Crystal	Space group	Case	Functional	Relative contribution of acoustic modes to the resistivity of holes, to the nearest 5% [%]	Hole density-of-states effective mass (HSE06 bands) [mₑ]
AuCl	P42/ncm	carriers: holes	PBEsol, with HSE06's band energies	5	2.33